Calculated properties

Compound; System; Method; Remark; Result
amorphous SiO2 with 4.1 OH per nm²; "reaction C4H11O2Si* + H2O → C4H12O3Si + H* at a full inhibitor layer of butyltrihydroxysilane (bound by Si(nBu)(OH)3 + H* → SiC4H11O2* + H2O; 2.8 per nm²), 1.45 nm² cell"; r2SCAN+rVV10; "this method missed its lab check on layers' densities and losses; one patch of a glass that a learned potential made; the slab has a lower form"; "activation barrier (from the adsorbed state) 1.68 eV; transition-state energy (relative to the separated reactants) 0.86 eV; reaction energy (from the separated reactants to the adsorbed products) -0.15 eV; reaction energy (from the separated reactants to the separated products) 1.13 eV; desorption energy of the gaseous product 1.28 eV"
pristine Cu(111); "reaction Cu(dmap)2 → C10H23CuN2O2* + H* (by C-H scission; Cu(dmap)2 = bis(1-dimethylamino-2-propoxo)copper), 1.48 nm² surface unit cell"; rev-vdW-DF2//r2SCAN+rVV10; r2SCAN+rVV10 missed its lab check on barriers; transition-state energy (relative to the separated reactants) -1.25 eV
ZnO(0001) (wurtzite, hydroxylated, bridging OH 5.6/nm²); bis(cyclopentadienyl)ruthenium adsorbed, surface cell area 1.08 nm², p = 10 Pa; transition-state theory on ωB97M-V//r2SCAN+rVV10; "not checked against measurements; the polar slab has an unscreened field"; log10 of the equilibrium fractional coverage by the intact molecule, ignoring reactions (250 °C) -5.0
TiN(111), with a full layer of O in the places of the next N, and H on one O in three, carrying the product of O-H* + MoO2Br2 → O-MoO2Br* + HBr; reaction MoO2Br* + H2 → MoHO2* + HBr, 0.93 nm² cell; r2SCAN+rVV10; "not checked against measurements; a structure isn't fully relaxed"; "reaction energy (from the separated reactants to the adsorbed products) 1.17 eV; reaction energy (from the separated reactants to the separated products) 1.50 eV; desorption energy of the gaseous product 0.33 eV"
pristine W(110); "reaction Mo(cht)(CO)3 → C10H7MoO3* + H* (by C-H scission; Mo(cht)(CO)3 = tricarbonyl(cycloheptatriene)molybdenum) at a full inhibitor layer of aniline (bound by aniline → C6H6N* + ½ H2; 2.7 per nm²), less one molecule per cell,, surface cell area 1.48 nm², p = 10 Pa"; transition-state theory on optB88-vdW//r2SCAN+rVV10; "not checked against measurements; assumes that the H is carried off; with estimated vibrations"; "log10 of the net rate per site in s⁻¹, ignoring competing reactions (150 °C) 4.2; log10 of the net rate per site in s⁻¹, ignoring competing reactions (250 °C) 3.9; log10 of the net rate per site in s⁻¹, ignoring competing reactions (350 °C) 2.8"
dimerized Si(100)-(2×1) slab bearing one NH₂ per dimer along one side of the row and one H per dimer along the other; reaction N-H* + MoOCl4 → N-MoOCl3* + HCl, surface cell area 1.18 nm², p = 10 Pa; transition-state theory on r2SCAN+rVV10; "this method missed its lab check on sticking probabilities; the path was followed in a higher electronic state"; log10 of the reaction probability per collision (250 °C) 0.0
non-crystalline Al₂O₃ with 7.2 surface OH groups per square nanometer; "reaction O-H* + GaCl3 → O-GaCl2* + HCl at a full inhibitor layer of aniline (bound by aniline + OH* → C6H6N* + H2O; 4.5 per nm²), 1.11 nm² surface unit cell"; r2SCAN+rVV10; "one patch of a glass that a learned potential made; the slab has a lower form"; "Bader charge of the reacting H atom at the transition state 0.57 e; Bader charge of the reacting Ga atom at the transition state 1.78 e; Bader charge of the reacting Cl atom at the transition state -0.62 e"
amino-functionalized HfO₂(001) (monoclinic phase, μ-NH₂ coverage 3.8/nm², μ-OH coverage 3.8/nm²); "reaction C4H9S* + H* → BuSH at a full inhibitor layer of butanethiol (bound by BuSH + NH2* → C4H9S* + NH3; 3.8 per nm²), 1.06 nm² surface unit cell"; transition-state theory on HSE06-D3(BJ)//r2SCAN+rVV10; "r2SCAN+rVV10 missed its lab check on layers' densities and losses; a lower path may exist; the slab has a lower form"; "Arrhenius activation energy of the forward reaction (250 °C) 1.14 eV; log10 of the rate constant of the forward reaction in s⁻¹ (250 °C) 2.7; log10 of the reverse rate constant in s⁻¹ (250 °C) 8.1"
hydroxylated rutile SnO2(110), with 4.7 terminal OH and 4.7 bridging OH per nm²; "reaction O-H* + Hf(NMe2)4 → O-Hf(NMe2)3* + HNMe2 (Hf(NMe2)4 = tetrakis(dimethylamido)hafnium) at a full inhibitor layer of (dimethylamino)trimethylsilane (bound by SiMe3(NMe2) + H* → SiC3H9* + C2H7N; 2.3 per nm²), 1.29 nm² cell, gas at 10 Pa"; transition-state theory on optB88-vdW//r2SCAN+rVV10; "not checked against measurements; a product has no bond to the surface, and might desorb; a surface atom is drawn up, over an unknown barrier; from a constrained structure, not a true saddle; may be too low, as electrons probably enter the slab's coarsely sampled conduction band; sensitive to the slab's thickness; with estimated vibrations"; "log10 of the net rate per site in s⁻¹, ignoring competing reactions (250 °C) -21.4; log10 of the net rate per site in s⁻¹, ignoring competing reactions (350 °C) -18.8"
uncovered Ru(0001) versus uncovered amorphous HfO₂; initial uptake of bis(cyclopentadienyl)ruthenium with no inhibitor, gas-phase precursor at a pressure of 10 Pa; transition-state theory on optB88-vdW//r2SCAN+rVV10 (no better than guessing on published processes); "r2SCAN+rVV10 missed its lab check on sticking probabilities; first steps on ideal surfaces, not a film's selectivity; one patch of a glass that a learned potential made; the limits are for a further step that takes 1 s or no time; this approach missed its lab check on selectivity; uptake on Ru(0001) may be too high; uptake on bare HfO2 is rough"; "lower limit of log10 of the uptake rate on Ru(0001) over that on bare HfO2 (250 °C) 9.7; lower limit of log10 of the uptake rate on Ru(0001) over that on bare HfO2 (350 °C) 8.7; upper limit of log10 of the uptake rate on Ru(0001) over that on bare HfO2 (250 °C) 11.0; upper limit of log10 of the uptake rate on Ru(0001) over that on bare HfO2 (350 °C) 12.0"
hydroxylated hexagonal La2O3(0001), with 10.0 OH per nm²; reaction MoO2Cl2 → MoO2Cl* + Cl*, 1.20 nm² cell; HSE06-D3(BJ)//r2SCAN+rVV10; "r2SCAN+rVV10 missed its lab check on barriers; a higher saddle may lie on the way; an unconfirmed saddle; includes a surface proton's move; other bonds change too; the slab has a lower form; the surface has many forms, and lower ones may exist"; activation barrier (from the adsorbed state) 0.08 eV
H-terminated Si₀.₅Ge₀.₅(100)-(2×1) (one H per dimer atom); reaction MoO2Cl2 → MoO2Cl* + Cl* (opening one of the surface's Si-Ge bonds), surface cell area 1.22 nm², p = 10 Pa; transition-state theory on r2SCAN+rVV10; "this method missed its lab check on sticking probabilities; one random arrangement of the alloy; with estimated vibrations"; "log10 of the prefactor of the reaction from the adsorbed state in s⁻¹ (250 °C) 12.2; log10 of the rate constant of the reaction from the adsorbed state in s⁻¹ (250 °C) -2.9"
amorphous MoO₃ with an OH density of 4.1 nm⁻², as a model of native Mo oxide; "bis(ethylcyclopentadienyl)ruthenium adsorbed on a full inhibitor layer of 3-hexyne (bound by hexyne + H* → C6H11*; 2.7 per nm²), less one molecule per cell,, surface cell area 1.46 nm², p = 10 Pa"; transition-state theory on optB88-vdW//r2SCAN+rVV10; "not checked against measurements; one patch of a glass that a learned potential made; with estimated vibrations"; log10 of the equilibrium fractional coverage by the intact molecule, ignoring reactions (250 °C) -4.6
pristine Co(0001); "reaction [C4H9O3P]H* + MoCl5 → [C4H9O3P]MoCl4* + HCl at a full inhibitor layer of butylphosphonic acid (bound by BuPO3H2 → PC4H10O3* + ½ H2; 5.4 per nm²), less one molecule per cell,, surface cell area 1.47 nm², p = 10 Pa"; transition-state theory on r2SCAN+rVV10; "not checked against measurements; an upper limit; assumes that the by-product leaves freely; each molecule is taken to wait as the bound ion; from a constrained structure, not a true saddle; its electronic state is in doubt; the adsorbed precursor is ionized, so this holds only at about one per cell; the final products' energy is unknown; the top may be a constrained point on the way into the layer; with estimated vibrations"; "log10 of the net rate per site in s⁻¹, ignoring competing reactions (250 °C) 2.2; log10 of the net rate per site in s⁻¹, ignoring competing reactions (400 °C) 1.9; log10 of the net rate per site in s⁻¹, ignoring competing reactions (550 °C) 1.5"
pristine Ru(101̄0); "reaction HfCl4 → HfCl3* + Cl* at a full inhibitor layer of aniline (bound by aniline → C6H6N* + ½ H2; 3.3 per nm²), less one molecule per cell,, surface cell area 0.92 nm², p = 10 Pa"; transition-state theory on rev-vdW-DF2//r2SCAN+rVV10; "not checked against measurements; its electronic state is in doubt; r2SCAN+rVV10's magnetism here may be an artefact; the product can fall back, so it assumes a further step that takes 1 s; with estimated vibrations"; "log10 of the net rate per site in s⁻¹, ignoring competing reactions (150 °C) 4.1; log10 of the net rate per site in s⁻¹, ignoring competing reactions (250 °C) 3.4; log10 of the net rate per site in s⁻¹, ignoring competing reactions (350 °C) 0.9"
O-MoOCl₃*-bearing amorphous Ta₂O₅ surface with 4.7 OH per nm², made by O-H* + MoOCl₄ → O-MoOCl₃* + HCl; reaction MoOCl3* + H2 → MoHCl3(OH)*, 1.27 nm² surface unit cell; r2SCAN+rVV10; "one patch of a glass that a learned potential made; the precursor's own reaction is doubtful; the slab has a lower form"; "Bader charge of the reacting Mo atom at the transition state 2.48 e; Bader charge of the reacting O atom at the transition state -0.87 e"